Simulation summary

Va_Cu× in Cu2NF in P-4m2, tetragonal (32-atom cell, μi = μi(pure element)) was studied in PET-OMat-S (machine-learned potential), where its E_form equals 1.08 eV.
Within GGA-PBE, Va_Na× in ZnMnNa2Sb2 in P-4m2, tetragonal (24-atom cell, μi = μi(pure element)) is found to have an E_form of 1.34 eV.
A neutral In vacancy in wolframite InTaO4 in P2/c (24-atom cell, from the pure elements) was studied in GGA-PBE (remark: doubtful: it includes the strain energy of another functional's geometry), where its E_form equals 8.70 eV.
Va_Se× (site 1 of 3) in a sheet of ordered GeS0.5Se1.5 (36-atom cell, μi = μi(pure element)) was studied in PBE+D3(BJ), where its E_form equals 0.17 eV.
Va_Zn× in cubic Laves phase Zn2Hf (in the zinc-rich limit, using a cell of 24 atoms) was studied in r²SCAN, where its E_form equals 1.93 eV.
Va_Ge× (site 3 of 7) in Ge7S2SeTe4 in Cm, monoclinic (42-atom cell, μi = μi(pure element)) was studied in PET-OMat-S (machine-learned potential), where its E_form equals 0.29 eV.
Va_V× in VTaN2 in P-6m2, hexagonal (36-atom cell, μi = μi(pure element)) was studied in revTPSS (remark: doubtful: it includes the strain energy of another functional's geometry), where its E_form equals 4.69 eV.
Within DFT-LDA, Si_Ti× in ordered TiSi0.5Ge0.5 in P2/m, monoclinic (biaxial ε∥ = +1.5%, (001) plane in the ordered lattice's basis, cell size 24 atoms, μi at pure-element values) (remark: doubtful: it includes the strain energy of another functional's geometry) is found to have an E_form of 1.58 eV.
Va_Ga× in ordered Ga0.25Al0.75N in P-43m, cubic (32-atom cell, μi = μi(pure element)) was studied in r²SCAN (remark: doubtful: it includes the strain energy of another functional's geometry), where its E_form equals 7.31 eV.
Within r²SCAN, Va_N× (next to 6 Hf) in ZrHf3C2N2 in Pmm2, orthorhombic (32-atom cell, μi = μi(pure element)) is found to have an E_form of 4.06 eV.
Within r²SCAN, Va_Sc× (site 2 of 2) in AlGaSc2O6 in R3, rhombohedral (40-atom cell, μi = μi(pure element)) is found to have an E_form of 13.35 eV.
Within revPBE+D3, Al_Ga× (site 3 of 5) in AlGa5As6 in P3m1, trigonal (36-atom cell, μi = μi(pure element)) (remark: doubtful: it includes the strain energy of another functional's geometry) is found to have an E_form of -0.25 eV.
Within r²SCAN, a neutral C vacancy in Si3C in P-4m2 (32-atom cell, Si-rich) (remark: doubtful: it includes the strain energy of another functional's geometry) is found to have an E_form of 2.64 eV.
Within GGA-PBEsol, a neutral Br-on-Cl antisite (1-fold site) in Cs2Ge2Cl3Br3 in Cm (30-atom cell, from the pure elements) is found to have an E_form of 0.26 eV.
Va_Ta× (next to 8 Ta) in ordered Ta0.75Nb0.25 in Fm-3m, cubic (in the niobium-rich limit, using a cell of 32 atoms) was studied in SevenNet-0 (machine-learned potential), where its E_form equals 2.57 eV.
Within r2SCAN+rVV10, a neutral Ga-on-Sc antisite in ScGaAlN3 in P3m1 (24-atom cell, from the pure elements) (remark: doubtful: it includes the strain energy of another functional's geometry) is found to have an E_form of 3.93 eV.